DFT results

According to r2SCAN+rVV10, the etch step (*O)3GeF + HCl(g) → (*O)2GeClF + *OH (HCl breaking the Ge-O back bond; Ge in place of the reacting Si atom) on (101) surface of α-cristobalite SiO2 with a single-silanol density of 4.9 nm⁻² (simulation cell of 1.63 nm²) has a zero-point energy correction to the barrier relative to the adsorbed reactant of 0.01 eV, a vibrational zero-point correction to the saddle-point energy relative to the infinitely separated reactants of 0.06 eV, a zero-point energy correction to the adsorption energy prior to reaction of 0.04 eV and a vibrational zero-point correction to the product energy with respect to the infinitely separated reactants of 0.13 eV.
At the r2SCAN+rVV10 level, the reaction H* + H* → H2(g) (recombinative desorption) at the two atoms of one dimer (Si-H and Si-H) on otherwise clean Si(001)-2×1 with an in-plane strain of +3.0% (A = 2.51 nm² per surface cell) shows a zero-point energy difference between transition state and initial state of -0.11 eV and a change in the reaction energy on including ZPE, with the products fully separated of -0.16 eV.
At the r2SCAN+rVV10 level, the reaction SiHCl(g) → SiHCl* (addition to dangling bonds; the Si atom bridges the two sites) at the two atoms of one dimer (bare Ge and bare Ge) on otherwise H-covered Si(001)-2×1 (2.36 nm² cell) shows a ZPE correction to the activation barrier, relative to the adsorbed state of -0.01 eV and a ZPE contribution to the saddle-point energy relative to the separated reactants of 0.05 eV.
At the r2SCAN+rVV10 level, the reaction O-H* + O-AlCl2* → (O)2AlCl* + HCl (later ligand exchange; following O-H* + AlCl3 → O-AlCl2* + HCl; the grafted Al is bonded to one O and two OH of the surface) on hydroxyl-terminated α-Al2O3(0001), 15.3 bridging OH per nm² (A = 1.37 nm² per surface cell) (remark: the saddle covers only part of the step) shows a zero-point energy difference between transition state and initial state of -0.10 eV.
According to r2SCAN+rVV10, the reaction SiCl2(g) + Cl* → SiCl3* (insertion in a surface bond) at a surface Si atom on Cl-covered Si0.75Ge0.25(001)-(2×1) under −1.0% epitaxial strain, commensurate with Si (A = 2.36 nm² per surface cell) (remark: one random arrangement of the alloy) has a ZPE correction to the activation barrier, relative to the adsorbed state of 0.00 eV, a ZPE contribution to the saddle-point energy relative to the separated reactants of 0.02 eV, a ZPE correction to the adsorption energy of the unreacted adsorbed state of 0.01 eV and a ΔE_ZPE of the product state, referenced to the separated reactants of 0.06 eV.
According to r2SCAN+rVV10, the reaction SiH3CH3(g) → SiH2CH3* + H* (dissociative adsorption) at the two atoms of one dimer (bare Si and bare Si) on clean Si(001)-2x1, one Ga in the nearest non-bonded like site of the top layer (A = 2.36 nm² per surface cell) has a ZPE correction to the activation barrier, relative to the adsorbed state of -0.02 eV, a ZPE contribution to the saddle-point energy relative to the separated reactants of 0.01 eV, a ZPE correction to the adsorption energy of the unreacted adsorbed state of 0.03 eV and a ΔE_ZPE of the product state, referenced to the separated reactants of 0.04 eV.
At the r2SCAN+rVV10 level, the reaction MoO2Cl2 → MoO2Cl* + Cl* (dissociative adsorption) on bare Ag(111) (1.15 nm² cell) (remark: the saddle may be that of another motion) shows a ZPE correction to E_a (initial state of the path as reference) of -0.01 eV and a ZPE contribution to the saddle-point energy relative to the separated reactants of -0.02 eV.
At the r2SCAN+rVV10 level, the reaction Hf-N-H* + WF6 → Hf-N-WF5* + HF (next cycle's ligand exchange; following N-H* + HfCl4 → N-HfCl3* + HCl and then N-HfCl3* + NH3 → N-HfCl2(NH2)* + HCl and then N-HfCl2(NH2)* + NH3 → N-HfCl(NH2)2* + HCl and then N-HfCl(NH2)2* + NH3 → N-Hf(NH2)3* + HCl; the grafted Hf is bonded to one N and two NH2 of the surface) on β-Si3N4(0001) with 6.0 NH2 and 6.0 NH per nm² (1.50 nm² cell) (remark: other bonds change too) shows a zero-point correction to the activation barrier (from an intermediate) of -0.08 eV, a ZPE contribution to the saddle-point energy relative to the separated reactants of 0.02 eV and a zero-point vibrational contribution to the energy of reaction, from isolated reactants to isolated products of -0.03 eV.
At the r2SCAN+rVV10 level, the ligand transfer O* + NbF5 → O-NbF4* + F*, which hands F to a top Hf atom (originally bonded to 6 O) on clean m-HfO2(-111) (surface area of 1.31 nm² per cell) shows a ZPE correction to the activation energy from the adsorbed state of 0.00 eV, a change in zero-point energy from the separated reactants to the transition state of 0.04 eV, a ZPE correction to the adsorption energy before reaction of 0.04 eV and a zero-point contribution to the reaction energy, referenced to the separated reactants and taken to the product of 0.05 eV.